Formula & Space group & Functional & Calculated minimum vertical gap between the valence and conduction bands [eV] \\
\hline
monoclinic FeInHf₂O₆ & #7 & r²SCAN+U & 1.47 \\
monoclinic CaFeScO₄ & #14 & r²SCAN+U & 2.47 \\
tetragonal Sr₂MgIrO₆ & #87 & HSE06 & 1.77 \\
cubic Ba₂ThGeO₆ & #225 & HSE06 & 5.97 \\
cubic YB₃C₃ & #223 & HSE06 & 2.27 \\
monoclinic SrBiCdFeO₆ & #4 & r²SCAN+U & 1.18 \\
orthorhombic Mg₃VO₄ & #35 & HSE06 & 3.14 \\
Ba2CuZrN3 & Cmce & r2SCAN & 0.36 \\